Computed values

## free-standing (010) slab of nonpolar orthorhombic (Pbcn) Hf₀.₅Zr₀.₅O₂ with 6 cation layers, hkl relative to a 4.9 Å × 5.7 Å × 5.2 Å cell, alternating Hf and Zr cation planes, each surface covered with 1 H₂O per 26 Å² cell
one-shot HSE06 on r²SCAN+rVV10 orbitals and geometries results
remark: not checked against measurements; it may have no barrier to the lower form; sensitive to the arrangement of H; only metastable; the k-mesh can miss a band edge
ionization potential (IP) at the face with the higher vacuum level: 8.32 eV
IP (surface with the lower vacuum level): 7.92 eV
χ (face with higher E_vac): 2.33 eV
E_EA on the low-vacuum-level side of the slab: 1.94 eV
calculated bandgap energy (counting any surface states): 5.98 eV

## freestanding (010)-oriented monoclinic ZrO₂ (P21/c) thin film with a thickness of 7 cation layers, clean surface
HSE06 on r²SCAN+rVV10 geometries results
remark: not checked against measurements; the k-mesh can miss a band edge
ionization energy averaged over both surfaces: 8.91 eV
E_vac − E_CBM averaged over both faces: 3.83 eV
calculated bandgap energy (counting any surface states): 5.08 eV

## a free-standing (101) film of 8 cation layers cut from polar orthorhombic (Pca21) HfO2, polar axis c, bare
one-shot HSE06 on r²SCAN+rVV10 orbitals and geometries results
remark: this method missed its lab check; it may have no barrier to the lower form; only metastable; the k-mesh can miss a band edge
bulk-based ionization potential (IP) of the positive polar face: 6.22 eV
IP (bulk VBM, P⁻ surface): 8.85 eV

## unsupported ultrathin film of alpha-phase Ga₂O₃ (corundum, R3̄c) consisting of 6 cation layers parallel to (0001), hkl in the 5.0 × 5.0 × 13.4 Å cell setting, 1 H₂O/22 Å² adsorbed on each face
r²SCAN+rVV10 results
remark: the same calculation in HSE06 missed its lab check; sensitive to the arrangement of H; the k-mesh can miss a band edge
IP (bulk VBM, average of both sides): 8.01 eV

## theta-Al₂O₃ (001) slab model (space group C2/m, 6 cation layers, no substrate), indexed on a 11.8 × 2.9 × 5.6 Å cell, 2×1 cell, with 1 × (3 O replaced by 2 N) on each face per 34 Å² cell
one-shot HSE06 on r²SCAN+rVV10 orbitals and geometries results
remark: this method missed its lab check; the k-mesh can miss a band edge
IP (bulk VBM, average of both sides): 8.63 eV

## freestanding (1̄11)-oriented monoclinic Hf₀.₅Zr₀.₅O₂ (P21/c) thin film with a thickness of 6 cation layers, Hf and Zr in alternate planes, bare, doped with 2 Y for Hf and 1 O vacancy per 44 Å² cell, dopants in the middle layers
one-shot HSE06 on r²SCAN+rVV10 orbitals and geometries results
remark: not checked against measurements; the k-mesh can miss a band edge
ionization potential (IP) at the face with the higher vacuum level: 7.64 eV
IP (surface with the lower vacuum level): 7.22 eV
χ (face with higher E_vac): 2.98 eV
E_EA on the low-vacuum-level side of the slab: 2.57 eV
calculated bandgap energy (counting any surface states): 4.65 eV

## a free-standing (100) film of 6 cation layers cut from brookite (Pbca) TiO2, indexed on a 9.2 × 5.4 × 5.1 Å cell, with 1 × (O replaced by NH) on each face per 28 Å² cell
HSE06 on r²SCAN+rVV10 geometries results
remark: this method missed its lab check; sensitive to the arrangement of H; the k-mesh can miss a band edge
IP (bulk VBM, average of both sides): 7.71 eV